DFT results

We ran r2SCAN on ScMo6S8 [P1] and found that its C14 is 1.9 GPa.
When Ba2CaAu3Sn4 [#115] is calculated with r2SCAN, the C44 is 19.5 GPa.
We ran r2SCAN on AgCuO2 [#47] and found that its C44 is 1.6 GPa and its C66 is 0.8 GPa.
We ran r2SCAN on ScMgZrTi [#99] and found that its C12 is 8.3 GPa.
We ran r2SCAN on Ta6W5Mn [#71] and found that its C12 is 140 GPa, its C13 is 160 GPa, its C23 is 124 GPa and its C33 is 300 GPa.
We ran r²SCAN+U on SmVO3 [P21/c] and found that its C44 is 98.1 GPa, its C55 is 110 GPa, its C66 is 87.5 GPa, its C15 is 10.7 GPa, its C25 is -6.0 GPa and its C35 is 1.2 GPa.
We ran r2SCAN on WFeB4 [P-6m2] and found that its C13 is 25.3 GPa.
When Y2Pt3GaSi4 [#115] is calculated with r2SCAN, the C44 is 31.6 GPa.
When Ti7As2S2 [#44] is calculated with r2SCAN, the C44 is 61.2 GPa.
When MoMnAl [I4mm] is calculated with r2SCAN (remark: elastically unstable), the C11 is 145 GPa, the C12 is 175 GPa, the C13 is 101 GPa, the C33 is 237 GPa, the C44 is 97.9 GPa and the C66 is 109 GPa.
We ran r2SCAN on La2AuZnSi2 [#187] and found that its C11 is 165 GPa, its C12 is 56.4 GPa, its C13 is 58.7 GPa, its C33 is 111 GPa and its C44 is 49.3 GPa.
We ran r2SCAN on Ni5SbP [#123] and found that its C11 is 281 GPa, its C12 is 146 GPa, its C13 is 151 GPa, its C33 is 273 GPa, its C44 is 70.7 GPa and its C66 is 61.6 GPa.
When SrCuAuGe2 [#119] is calculated with r2SCAN, the C12 is 28.7 GPa and the C44 is 24.4 GPa.
When ZrTaV4 [#216] is calculated with r2SCAN, the C44 is 17.6 GPa.
When Hf4VN4 [#87] is calculated with r2SCAN, the C12 is 105 GPa.
When Ti2ZnGa [P4/mmm] is calculated with r2SCAN, the C33 is 197 GPa.
When Mn2C [#162] is calculated with r2SCAN, the C11 is 280 GPa, the C12 is 135 GPa, the C13 is 94.0 GPa, the C33 is 274 GPa, the C44 is 57.1 GPa and the C15 is 15.6 GPa.
When Sc3Rh4Sn [#166] is calculated with r2SCAN (remark: elastically unstable), the C44 is 4.9 GPa and the C14 is -47.0 GPa.
When Fe3Co [#65] is calculated with r2SCAN, the C66 is 90.3 GPa.
We ran r2SCAN on Zr4PtAu [P4/mcc] and found that its C66 is 3.2 GPa.
We ran r2SCAN on Zr4AuC2P [#187] and found that its C44 is 58.7 GPa.
When SrCa2LaRu [P4/mmm] is calculated with r2SCAN, the C12 is 16.8 GPa.
We ran r²SCAN+rVV10 on Ba5GaI5 [#12] and found that its C25 is 0.0 GPa.
We ran r2SCAN on Y3NiSi3 [#12] and found that its C15 is -6.3 GPa, its C25 is 3.9 GPa and its C35 is 0.3 GPa.